DFT results

r2SCAN meta-GGA predicts that NbV5Rh2 in P-4m2, tetragonal has a mean interband ε2 from 800 to 2500 nm of 71.
r2SCAN meta-GGA gives Zr3P in Pnma, orthorhombic a mean interband ε2 from 800 to 2500 nm of 37.
r2SCAN meta-GGA predicts that Ni2PtCu in I-4m2, tetragonal has a mean interband ε2 from 800 to 2500 nm of 56.
r2SCAN meta-GGA gives Y2PdAuGa4 in Amm2, orthorhombic a mean interband ε2 from 800 to 2500 nm of 32.
r2SCAN meta-GGA predicts that Sc2MgNbC in P4/mmm, tetragonal has a mean interband ε2 from 800 to 2500 nm of 25.
r2SCAN meta-GGA predicts that Ca2Ir3Si5 in C2/c, monoclinic has a mean interband ε2 from 800 to 2500 nm of 30.
r2SCAN meta-GGA predicts that Ti4NbIn3 in I4/mmm has a mean interband ε2 from 800 to 2500 nm of 37.
r2SCAN meta-GGA predicts that Pd2RhSe2 in Ibam has a mean interband ε2 from 800 to 2500 nm of 33.
r2SCAN meta-GGA gives Mn3C in Cmcm, orthorhombic a mean interband ε2 from 800 to 2500 nm of 29.
r2SCAN meta-GGA gives CaRuRh2Ga4 in R-3m a mean interband ε2 from 800 to 2500 nm of 25.
r2SCAN meta-GGA predicts that La2MgSn2 in P4/mbm, tetragonal has a mean interband ε2 from 800 to 2500 nm of 18.
r2SCAN meta-GGA gives ZrTiBi in Cmcm, orthorhombic a mean interband ε2 from 800 to 2500 nm of 35.
r2SCAN meta-GGA gives MgPd2Ag in P4/mmm a mean interband ε2 from 800 to 2500 nm of 12.
r2SCAN meta-GGA gives Tm3Pd4Ge4 in Immm, orthorhombic a mean interband ε2 from 800 to 2500 nm of 21.
r2SCAN meta-GGA gives La2Ni4PdAs3 in P-4m2, tetragonal a mean interband ε2 from 800 to 2500 nm of 25.
r2SCAN meta-GGA predicts that Sc3InO in Imma, orthorhombic has a mean interband ε2 from 800 to 2500 nm of 28.